Calculated properties

CdVF4 (Cmmm) by r2SCAN+U (remark: the magnetic order is undecided) => highest magnetic moment on any atom 2.28 μB, magnetic polarization J 0.42 T, ferromagnetic stabilization energy relative to the lowest competing magnetic order 0.0 meV per magnetic atom